DFT results

Formula  Symmetry  Case  Method  Result
Al6P3Sb2As  C2  (100) surface, 6.1 Å film  HSE06@PBE  ionization potential (IP) 5.73 eV
Ga$_2$AlPAs$_2$  Imm2, orthorhombic  -  PBE  E$_f$ -0.42 eV per atom
LaRu$_2$P$_2$ (101)  I4/mmm, tetragonal  film 11.3 angstroms in thickness  MACE-MPA-0 (machine-learned potential)  specific surface energy 1.31 J/m2
Zr2Ni2In  P4/mbm  (100) surface, 7.1 Å film  PBEsol  specific surface energy 2.12 J/m2